DFT results

Within HISS, rhombohedral Ba2 La1 O6 Ru1 (R-3) (+2% uniaxial strain along [11-20]) (remark: not the ground state) is found to have a lowest optical phonon at the zone centre (negative if imaginary) of 38.08 cm⁻¹. Within MS-B86bl, tetragonal Ag1 Mo1 Ru2 (P4/mmm) is found to have a density of states within about 0.2 eV of the Fermi level of 1.255 states/eV per atom and a mean Fermi velocity of 3.803 10⁵ m/s. Within SevenNet-l3i5 (machine-learned potential), Ba2GaSn (Amm2) is found to have a lowest optical phonon at the zone centre (negative if imaginary) of 48.47 cm⁻¹. monoclinic Cs1 I2 In1 (C2/c) was studied in HISS, where its theoretical smallest direct gap equals 3.127 eV.